Formula	Case	Theory	Remark	E_onset (O K-edge, σ = 0.25 Mb) [eV]	Intensity-weighted mean energy of the O K-edge absorption (528–548 eV) [eV]	O K-edge NEXAFS peak position (1st of 4) [eV]	O K-edge XAS peak position (peak 2 of 4) [eV]	Oxygen K-edge NEXAFS peak position (3rd peak out of 4) [eV]	Location of the 4th of 4 maxima in the O K-edge absorption cross-section [eV]
amorphous InGaZnO4 (cooled at 270 K/ps)	O atom (neighbours In at 2.05 Å (which has 5 O), In at 2.05 Å (5 O), In at 2.10 Å (6 O)), defect-free, quenched sample 1, 1 eV broadening, energy scale calibrated to ZnO's measured peak	r2SCAN with half a core hole	such values missed their lab check; a learned potential made the glass	531.06	538.73	532.7	536.1	538.1	543.8